DFT results

With PBEsol ΔSCF on r2SCAN+rVV10 geometries, we obtain for a C atom (in C5HCuF6O2; bonded to 3 F and C; one of 2 alike) of the adsorbed product of the step O-H* + Cu(hfac)2 → O-Cu(hfac)* + Hhfac on α-cristobalite SiO2(101) with 4.9 single silanols per nm² (coverage 0.61 per nm²) (remark: its lab check passed, but had no case like this; the product may have lower forms) a C 1s BE (vs. E<sub>vac</sub> of the adsorbate-free surface, one-point calibration to experiment) of 298.23 eV.
With r2SCAN ΔSCF on r2SCAN+rVV10 geometries, we obtain for a C atom (bonded to H, N and C; one of 2 alike) of intact adsorbed pyrrole on bare anatase-phase TiO<sub>2</sub> (101) substrate (θ = 0.86 nm⁻²) a C 1s BE (vs. E<sub>vac</sub> of the adsorbate-free surface, one-point calibration to experiment) of 290.38 eV.
With r2SCAN ΔSCF on r2SCAN+rVV10 geometries, we obtain for a C atom (in C9H21O3Ti; bonded to H, O and 2 C; one of 3 alike) of the adsorbed product of the step O-H* + Ti(OiPr)4 → O-Ti(OiPr)3* + iPrOH on HfO<sub>2</sub>(001) (monoclinic, hydroxylated, bridging OH at 7.6 nm⁻²) (θ = 0.95 nm⁻²) (remark: its lab check passed, but had no case like this; the product may have lower forms) a C 1s BE (vs. E<sub>vac</sub> of the adsorbate-free surface, one-point calibration to experiment) of 291.43 eV.
Calculations on a C atom (in C6O5W; bonded to O and W; C-O 1.15 Å, C-W 2.00 Å; one of 2 alike) of reacted W(CO)6 (split into C6O5W (on Si and Ti) and O (on Si and Ti)) on bare C54-phase TiSi<sub>2</sub>(001) (θ = 0.64 nm⁻²) with RPBE ΔSCF on r2SCAN+rVV10 geometries (remark: its lab check passed, but had no case like this; the thin slab distorts; the surface is metastable, as it has a lower form; other products may be lower; a charge-transfer final state, so the main line may lie higher) yield a BE(C 1s) relative to the Fermi edge with single-line experimental calibration of 285.99 eV.
Calculations on a C atom (bonded to H, 2 C and Pt, and to Mo of the surface) of intact adsorbed Pt(MeCp)Me3 on bare Mo(110) (coverage 0.89 per nm²) with r2SCAN ΔSCF on r2SCAN+rVV10 geometries (remark: its lab check passed, but had no case like this; partly dissociated, with a bond stretched by over 18%) yield a BE(C 1s) relative to the Fermi edge with single-line experimental calibration of 284.31 eV.
With r2SCAN ΔSCF on r2SCAN+rVV10 geometries, we obtain for a C atom (in C8H21N2Si; bonded to 3 H and C; one of 6 alike) of reacted SiH2(NHtBu)2 (split into C8H21N2Si (on Si) and H (on Si)) on bare Si(100) in the p(2×2) buckled-dimer reconstruction (θ = 0.42 nm⁻²) (remark: its lab check passed, but had no case like this; other products may be lower) a C 1s BE (vs. E<sub>vac</sub> of the adsorbate-free surface, one-point calibration to experiment) of 289.98 eV.
With r2SCAN ΔSCF on r2SCAN+rVV10 geometries, we obtain for a C atom (in CH2O; bonded to H and O, and to W of the surface) of reacted HCOOH (split into CH2O (on W) and O (on W)) on W(110) surface with a 1/2 ML (2×1) oxygen overlayer in threefold sites (θ = 0.88 nm⁻²) (remark: its lab check passed, but had no case like this; other products may be lower) a BE(C 1s) relative to the Fermi edge with single-line experimental calibration of 284.29 eV.
Calculations on a C atom (bonded to 3 H and C) of intact adsorbed BuPO3H2 on non-crystalline Al<sub>2</sub>O<sub>3</sub> carrying 7.2 OH per nm² of surface (θ = 0.45 nm⁻²) with PBEsol ΔSCF on r2SCAN+rVV10 geometries (remark: its lab check passed, but had no case like this; one small patch, and a learned potential made the glass; the surface is metastable, as it has a lower form) yield a C 1s BE (vs. E<sub>vac</sub> of the adsorbate-free surface, one-point calibration to experiment) of 289.81 eV.